First-principles data

When L12 ScGa3(100) surface in #221 (terminated by 2 Ga, with ScGa beneath) is calculated with r²SCAN, the workfunction is 4.41 eV.
When hexagonal FeNi3(10-11) surface in #194 (FeNi-terminated, with 2 Ni beneath) is calculated with r²SCAN, the workfunction is 4.41 eV.